## NaCaP (space group F-43m), (211) surface
r2SCAN results
surface energy: 0.8 J/m2

## BaAg2F4 (space group I41/a)
r2SCAN results
bulk modulus: 41 GPa